At the r2SCAN+rVV10 level, the reaction Si-O + H2S → Si-SH + H-O of one molecule with one Si-O bond in amorphous SiOCN containing 11 atomic percent hydrogen (modeled as Si40O40N18C10H14) (at one 1.63 Å bond picked for a low transition state, with the attacked Si bonded to 4 O, and the leaving O to 2 Si at an angle of 144° to the bond, at the transition state) (remark: the glass is a bond-switching model) shows a QTAIM charge of the attacked Si center of 3.17 e, a q_Bader(leaving O) of -1.52 e, a net atomic charge of the molecule's S from Bader analysis of -0.50 e and a Bader charge on the transferred H atom of 0.52 e.
At the r2SCAN+rVV10 level, the reaction Si-OH + HBr → Si-Br + H2O of one molecule with one Si-OH bond in amorphous SiO2 containing one OH for every six silicon atoms (simulated as Si36O75H6) (at one 1.62 Å bond picked for a low transition state, with the attacked Si bonded to 4 O, and the leaving O to 1 H and 1 Si at an angle of 124° to the bond, before the molecule comes) (remark: the glass is a bond-switching model) shows a QTAIM charge of the attacked Si center of 3.26 e and a q_Bader(leaving O) of -1.48 e.
According to r2SCAN+rVV10, the reaction Si-O + H2 → Si-H + H-O of one molecule with one Si-O bond in amorphous Si4O5N2 (at one 1.62 Å bond picked as typical, with the attacked Si bonded to 3 O and 1 N, and the leaving O to 2 Si at an angle of 124° to the bond, with the molecule beside it, before it reacts) (remark: a learned potential made the glass) has a QTAIM charge of the attacked Si center of 3.23 e, a q_Bader(leaving O) of -1.63 e, a partial charge (Bader) on the attacking H of the molecule of 0.03 e and a Bader charge on the transferred H atom of -0.04 e.
According to r2SCAN+rVV10, the reaction Si-O + HCl → Si-Cl + H-O of one molecule with one Si-O bond in B- and P-doped silica glass with B:P:Si = 3:2:14 (simulated as Si28B6P4O75) (at one 1.61 Å bond picked as typical, with the attacked Si bonded to 4 O, and the leaving O to 2 Si at an angle of 150° to the bond, with the molecule beside it, before it reacts) (remark: the glass is a bond-switching model) has a QTAIM charge of the attacked Si center of 3.27 e, a q_Bader(leaving O) of -1.63 e, a net atomic charge of the molecule's Cl from Bader analysis of -0.35 e and a Bader charge on the transferred H atom of 0.35 e.
At the r2SCAN+rVV10 level, the reaction Si-Si + HCl → Si-Cl + H-Si of one molecule with one Si-Si bond in hydrogenated amorphous silicon, with 10% H (modelled as H12Si108) (at one 2.41 Å bond picked as typical, with the attacked Si bonded to 4 Si, and the leaving Si to 4 Si at angles of 90°, 107° and 118° to the bond, at the transition state) (remark: a learned potential made the glass; other bonds change too; the highest of 2 saddles) shows a QTAIM charge of the attacked Si center of -0.01 e, a q_Bader(leaving Si) of 0.02 e, a net atomic charge of the molecule's Cl from Bader analysis of -0.57 e and a Bader charge on the transferred H atom of -0.07 e.
At the r2SCAN+rVV10 level, the reaction Si-C + HBr → Si-Br + H-C of one molecule with one Si-C bond in OSG (SiCOH) with a Si-CH2-Si to Si-O-Si ratio of 1:3 (Si32C16O48H32 cell) (at one 1.85 Å bond picked as typical, with the attacked Si bonded to 2 O and 2 C, and the leaving C to 2 H and 2 Si at angles of 110°, 110° and 111° to the bond, in the product) (remark: the glass is a bond-switching model) shows a QTAIM charge of the attacked Si center of 3.01 e, a q_Bader(leaving C) of -0.80 e, a net atomic charge of the molecule's Br from Bader analysis of -0.69 e and a Bader charge on the transferred H atom of 0.08 e.
According to r2SCAN+rVV10, the reaction Si-N + HCl → Si-Cl + H-N of one molecule with one Si-N bond in a-Si2N2O (at one 1.73 Å bond picked for a low transition state, with the attacked Si bonded to 1 O and 3 N, and the leaving N to 3 Si at angles of 93° and 156° to the bond, before the molecule comes) (remark: a learned potential made the glass) has a QTAIM charge of the attacked Si center of 3.10 e and a q_Bader(leaving N) of -2.31 e.
According to r2SCAN+rVV10, the reaction Si-O + HCl → Si-Cl + H-O of one molecule with one Si-O bond in amorphous La2Si2O7 (at one 1.66 Å bond picked as typical, with the attacked Si bonded to 4 O, and the leaving O to 2 Si at an angle of 118° to the bond, before the molecule comes) (remark: a learned potential made the glass) has a QTAIM charge of the attacked Si center of 3.21 e and a q_Bader(leaving O) of -1.65 e.
At the r2SCAN+rVV10 level, the reaction Si-C + H2S → Si-SH + H-C of one molecule with one Si-C bond in hydrogenated amorphous silicon carbide (a-SiC:H, 42 at.% H, Si40C44H60 cell) (at one 1.9 Å bond picked for a low transition state, with the attacked Si bonded to 4 C, and the leaving C to 4 Si at angles of 84°, 104° and 136° to the bond, in the product) (remark: the glass is a bond-switching model) shows a QTAIM charge of the attacked Si center of 2.69 e, a q_Bader(leaving C) of -2.08 e, a net atomic charge of the molecule's S from Bader analysis of -0.57 e and a Bader charge on the transferred H atom of -0.01 e.
At the r2SCAN+rVV10 level, the reaction Si-O + NH3 → Si-NH2 + H-O of one molecule with one Si-O bond in a-HfSiO4 (at one 1.62 Å bond picked as typical, with the attacked Si bonded to 4 O, and the leaving O to 2 Si at an angle of 138° to the bond, with the molecule beside it, before it reacts) (remark: a learned potential made the glass; other bonds change too) shows a QTAIM charge of the attacked Si center of 3.26 e, a q_Bader(leaving O) of -1.63 e, a net atomic charge of the molecule's N from Bader analysis of -1.36 e and a Bader charge on the transferred H atom of 0.46 e.
At the r2SCAN+rVV10 level, the reaction Si-H + HBr → Si-Br + H2 of one molecule with one Si-H bond in hydrogenated amorphous silicon carbon nitride (SiCN:H) with 21 at.% H (model composition Si46N32C26H28) (at one 1.5 Å bond picked as typical, with the attacked Si bonded to H at 1.50, C at 1.82, C at 1.84 and C at 1.88 Å, and the leaving H to 1 Si, with the molecule beside it, before it reacts) (remark: the glass is a bond-switching model; other bonds change too) shows a QTAIM charge of the attacked Si center of 2.76 e, a q_Bader(leaving H) of -0.68 e, a net atomic charge of the molecule's Br from Bader analysis of -0.09 e and a Bader charge on the transferred H atom of 0.10 e.
According to r2SCAN+rVV10, the reaction Si-O + H2S → Si-SH + H-O of one molecule with one Si-O bond in P-doped silica glass (PSG, atomic P/Si = 1/8, Si32P4O74 supercell) (at one 1.63 Å bond picked for a low transition state, with the attacked Si bonded to 4 O, and the leaving O to 2 Si at an angle of 127° to the bond, at the transition state) (remark: the glass is a bond-switching model) has a QTAIM charge of the attacked Si center of 3.17 e, a q_Bader(leaving O) of -1.54 e, a net atomic charge of the molecule's S from Bader analysis of -0.42 e and a Bader charge on the transferred H atom of 0.47 e.
According to r2SCAN+rVV10, the reaction Si-O + CH3OH → Si-OCH3 + H-O of one molecule with one Si-O bond in porous organosilicate glass (SiCOH) with two methyl groups to three Si (modelled as Si27C18O45H54) (at one 1.62 Å bond picked as typical, with the attacked Si bonded to 3 O and 1 C, and the leaving O to 2 Si at an angle of 139° to the bond, in the product) (remark: the glass is a bond-switching model) has a QTAIM charge of the attacked Si center of 3.14 e, a q_Bader(leaving O) of -1.45 e, a net atomic charge of the molecule's O from Bader analysis of -1.38 e and a Bader charge on the transferred H atom of 0.63 e.
According to r2SCAN+rVV10, the reaction Si-Si + H2 → Si-H + H-Si of one molecule with one Si-Si bond in Si-rich a-SiN:H with 13 at.% H (Si52N56H16 model) (at one 2.43 Å bond picked as typical, with the attacked Si bonded to 1 H, 2 N and 1 Si, and the leaving Si to 3 N and 1 Si at angles of 91°, 98° and 145° to the bond, at the transition state) (remark: the glass is a bond-switching model; other bonds change too) has a QTAIM charge of the attacked Si center of 2.79 e, a q_Bader(leaving Si) of 2.53 e, a partial charge (Bader) on the attacking H of the molecule of -0.48 e and a Bader charge on the transferred H atom of -0.44 e.
According to r2SCAN+rVV10, the reaction Si-O + H2S → Si-SH + H-O of one molecule with one Si-O bond in organosilicate glass (SiCOH) with one methyl group to each Si (modelled as Si22C22O33H66) (at one 1.64 Å bond picked for a low transition state, with the attacked Si bonded to 3 O and 1 C, and the leaving O to 2 Si at an angle of 127° to the bond, before the molecule comes) (remark: the glass is a bond-switching model) has a QTAIM charge of the attacked Si center of 3.14 e and a q_Bader(leaving O) of -1.64 e.
At the r2SCAN+rVV10 level, the reaction Si-O + H2 → Si-H + H-O of one molecule with one Si-O bond in amorphous SiO2 (low density) (at one 1.64 Å bond picked for a low product, with the attacked Si bonded to 4 O, and the leaving O to 2 Si at an angle of 134° to the bond, at the transition state) (remark: the glass is a bond-switching model) shows a QTAIM charge of the attacked Si center of 3.22 e, a q_Bader(leaving O) of -1.52 e, a partial charge (Bader) on the attacking H of the molecule of -0.54 e and a Bader charge on the transferred H atom of 0.49 e.